* polar orthorhombic (Pca21) ZrO2 with Ce on 6.25% of the cation sites, epitaxial constraint: polar phase (111), biaxial strain +1%, orientation of lowest energy for this phase, 1 SQS, Zr30Ce2O64: PBEsol (remark: not checked against measurements) calculated bandgap (counting any defect levels) 2.0 eV
* CH3CH(CH3)OH* dissociation to CH3C(CH3)OH* and H* on the PhEt-covered Mo(110) surface (1.7 PhEt/nm²), 1.75 nm² cell, PhEt: ethylbenzene: harmonic transition-state theory on rev-vdW-DF2 (remark: this method missed its lab check on clean surfaces' barriers; the search may have missed a lower arrangement of the layer; may be too fast, as any rise to the separated fragments isn't counted) log10 of the forward rate coefficient in s⁻¹ at 200 °C 4.0, log10 of the forward rate coefficient in s⁻¹ at 300 °C 5.6, log10 of the forward rate coefficient in s⁻¹ at 400 °C 6.7
* amorphous gallium-zinc oxide (1:1 Ga:Zn), Ga atom (neighbours O at 1.84, 1.84, 1.85 and 1.95 Å; H at 1.96 Å; nearest metal Zn at 2.84 Å; 1.96 Å from the defect) at an O vacancy with one H 2.5 Å away (charge 0; as H on metal; the missing O was bonded to 1 Ga and 2 Zn; the metals nearest to the vacant site are Ga at 1.6 Å, Zn at 1.7 Å, Zn at 2.3 Å, Ga at 3.2 Å and Ga at 3.4 Å): r2SCAN (remark: a learned potential made the glass; this form is never the stable one in HSE06) s-like net spin within the atom's PAW radius -0.001 electrons, p-orbital spin population in the atom's PAW sphere 0.001 electrons, d spin density integrated over the atom's PAW sphere 0.003 electrons
* hydroxylated monoclinic HfO2(-111) (2.3 terminal and 2.3 bridging OH per nm²) with OH replaced by Cl at 3.1 per nm², recoil ejection of HfCl from the surface, E_kick = 24.47 eV away from the surface along its normal, on HfCl as a whole incl. bridging ligands, single run, 6 Hf-O, 1 Hf-Cl and 1 Cl-Hf anchoring bonds, Hf 2.51 Å below the topmost atom, 1.31 nm² cell, 0 K: r2SCAN molecular dynamics potential energy gained by the system at time 95.8 fs 9.84 eV, potential energy gained by the system at time 115.3 fs 12.64 eV, potential energy gained by the system at time 137.8 fs 14.15 eV, potential energy gained by the system at time 161.8 fs 14.87 eV, potential energy gained by the system at time 187.3 fs 16.00 eV, potential energy gained by the system at time 214.3 fs 16.46 eV
* amorphous InGaZnO4 with a surface OH density of 6.9 nm⁻², band of the bend of OH bonded to Ga and In (the highest in wavenumber of 4 such; one mode per cell) at the reacting site before the step O-H* + WF6 → O-WF5* + HF, in-plane cell area of 1.2 nm²: rev-vdW-DF2 (remark: such values missed their lab check in r2SCAN+rVV10; one small patch, and a learned potential made the glass) harmonic vibrational frequency 1042 cm⁻¹
* a-As2Se3, reaction As-As + HCl → As-Cl + H-As of one molecule with one As-As bond, at the bond giving the lowest saddle point located: PBE0-D3(BJ) on r2SCAN+rVV10 geometries (remark: barely checked against measurements; a learned potential made the glass; probably about 0.2 eV too low, to judge by coupled cluster on molecules; a higher saddle may lie on the way) barrier height from the molecule's lowest-energy configuration adjacent to the bond 1.11 eV
* reaction Ti(cyclo[CCHCHCHCH])(Cp)* → Ti(Cp)* + cyclo[CCHCHCHCH]* on Si/Ti-terminated C54-TiSi2(131) (axes a < b < c): harmonic transition-state theory on r2SCAN+rVV10//rev-vdW-DF2 (remark: the same calculation in rev-vdW-DF2 missed its lab check on barriers; the saddle has no imaginary mode on a rigid slab) base-10 logarithm of the per-site reverse rate constant in s⁻¹ at 300 °C and unit coverages 6.4
* amorphous In-Ga-Zn oxide (In:Ga:Zn = 2:3:1), O atom (bonded to 3 Ga and 1 Zn; to 2 Ga and 1 Zn without the defect; 3.70 Å from the defect) at an O vacancy (charge +2; the missing O was bonded to 2 In, 1 Ga and 1 Zn; nearest metals In at 2.0 Å, Zn at 2.0 Å, In at 2.4 Å, Ga at 2.6 Å and Ga at 3.6 Å): r2SCAN (remark: such values missed their lab check; a learned potential made the glass) ¹⁷O quadrupolar coupling constant C_Q -4.06 MHz, η (EFG) 0.46
* FE Hf0.5Zr0.5O2(001) (Pca2_1) between (001)-oriented niobium plates with no voltage across them, 8 cation planes thick, ordered alloy, bcc Nb strained to fit the film, abrupt single-domain model, polarization counted from cubic fluorite, planes counted from the interface that the polarization points away from: r2SCAN+rVV10 (remark: not checked against measurements) Fermi-level density of states of cation layer 1 0.13 per eV per cation, Fermi-level density of states of cation layer 2 0.0083 per eV per cation, Fermi-level density of states of cation layer 3 0.00054 per eV per cation, Fermi-level density of states of cation layer 4 5.3e-05 per eV per cation, Fermi-level density of states of cation layer 5 0.00011 per eV per cation, Fermi-level density of states of cation layer 6 0.0014 per eV per cation
* an extra Ga atom in densified amorphous SiO2, charge +1, mean over cells: r2SCAN (remark: not checked against measurements; the glass is a bond-switching model) ΔE‡ for 10 Å migration from the lowest-energy site 1.63 eV
* single aluminum adatom at an A-type step, with its square microfacet, on Mg(0001): RPBE (remark: the adatom is metastable, as it's lower once it enters or rearranges the surface) relative energy of the lower-edge step site (terrace = 0) -0.930 eV
* amorphous HfAl2O5, one Ar atom, at one cell's bottleneck, in a ring of 4 Al, 1 Hf and 5 O atoms, centred 1.84 Å from the nearest atom of the undisturbed glass, closest contact Ar to O 2.38 Å: transition-state theory on r2SCAN+rVV10 (remark: not checked against measurements; a learned potential made the glass; uncertain by an order of magnitude or more; a real film may be far more permeable) log10 of that cell's dilute-gas permeability in mol/(m s Pa) at 25 °C -94.4, log10 of that cell's dilute-gas permeability in mol/(m s Pa) at 200 °C -64.9, log10 of that cell's dilute-gas permeability in mol/(m s Pa) at 400 °C -49.9
* HZO (space group Pc, monoclinic), N-on-O substitution neighboring a Ga-on-Hf substitution (NO–GaHf), polar orthorhombic phase, Hf and Zr in alternate (001) planes, charge +1, spin 1/2, on the O site with 2 Hf and 1 Zr at a mean 2.11 Å, about C1 symmetry, nucleus: Hf with 7 O at 2.08 to 2.30 Å, 3.07 Å from the atom with the most spin: PBEsol on HSE06 geometries net spin within the atom's Voronoi cell 0.010 electrons
* AlAs (F-43m) with C on 1.56% of the Al sites (3.4×10²⁰ cm⁻³), periodic array of neutral dopants, at the undoped r2SCAN lattice, no spin-orbit coupling: r2SCAN (remark: not checked against measurements; one dopant per cell can't show mixed charge states) free carriers per dopant in the host bands 0.00
* reaction Co(acac)3* → Co(CH3C(O)CHC(CH2)O)(acac)2* + H* on Co/Si-terminated CoSi(100) precovered with 1.3 acac per nm², 1.56 nm² cell, acac: acetylacetonate: harmonic transition-state theory on rev-vdW-DF2 (remark: this method missed its lab check on clean surfaces' barriers; may be too fast, as any rise to the separated fragments isn't counted) log10 of the forward rate coefficient in s⁻¹ at 200 °C 2.1, log10 of the forward rate coefficient in s⁻¹ at 300 °C 3.3, log10 of the forward rate coefficient in s⁻¹ at 400 °C 4.2
* tetragonal (P42/nmc) Hf0.25Zr0.75O2 with Al on 12.5% of the cation sites and compensating vacancies on 3.12% of the O sites, stress-free, one quasi-random Zr21Hf7Al4O62 cell: r2SCAN+rVV10 (remark: the tetragonal cell is distorted, and is tetragonal only on average) mean Born effective charge on Al atoms 3.18 e, mean Born effective charge on Zr atoms 5.27 e, mean Born effective charge on Hf atoms 5.17 e, mean Born effective charge on O atoms -2.57 e